Task: estimate the DFT-PBE result for monoclinic Ba1 O4 Sn2 Sr1 [P2_1] (remark: doubtful: it includes the strain energy of another functional's geometry).
Answer: BaSnO2–SrSnO2 mixing energy (P21/c endmembers as reference) 14.34 meV atom⁻¹